DFT results

- wurtzite CdSe (P6_3mc), ε_[0001] = +1%, uniaxial: HSE06@PBE calculated smallest valence-to-conduction band gap at the same k-point 1.268 eV; vs experimental value: unstrained CdSe (P63mc): band gap = 1.7 eV (bulk)